DFT results

crystal  method  bond distance d(Al–H) (reactant 2, reacting bond) [angstrom]  Mayer's bond order for the reacting aluminum-hydrogen bond in the second-listed reactant  Hirshfeld atomic charge q(Al) in the second reactant [e]
the gas-phase ligand exchange RuHCl3 + AlH3 → RuH2Cl2 + AlH2Cl  ωB97X-D3(BJ)  1.59  0.95  0.49